BN (#216), defect pair of a magnesium-for-boron substitution and hydrogen at an interstitial site, charge +1, spin 1/2, about Cs symmetry, nucleus: N with 4 B at 1.55 to 1.57 Å, 2.36 Å from the atom with the most spin by r2SCAN on HSE06 geometries (remark: probably depends on the cell's size) -> quadrupole coupling eQVzz/h of ¹⁴N 0.39 MHz, net spin on the atom (in its Voronoi cell) 0.047 electrons
hexagonal GaN, rhenium-for-gallium substitution, charge +1, spin 1/2, about Cs symmetry, nucleus: N with 1 Re at 1.93 Å and 3 Ga at 1.98 to 2.00 Å, 1.93 Å from the atom with the most spin, mean of 2 alike by r2SCAN on HSE06 geometries (remark: the sign means little, as η is near 1) -> quadrupole coupling eQVzz/h of ¹⁴N 0.28 MHz
β-Si3N4, vanadium-for-silicon substitution, charge 0, spin 1/2, about Cs symmetry, nucleus: N with 2 Si at 1.71 to 1.72 Å and 1 V at 1.84 Å, 1.84 Å from the atom with the most spin, mean of 3 alike by r2SCAN on HSE06 geometries -> quadrupole coupling eQVzz/h of ¹⁴N 0.80 MHz, net spin on the atom (in its Voronoi cell) -0.012 electrons
wurtzite AlN (P63mc), Zr on Al's site, charge -1, spin 1, about C3v symmetry, nucleus: N with 3 Al at 1.85 Å and 1 Zr at 2.34 Å, 2.34 Å from the atom with the most spin by r2SCAN on HSE06 geometries -> quadrupole coupling eQVzz/h of ¹⁴N -0.10 MHz, net spin on the atom (in its Voronoi cell) 0.061 electrons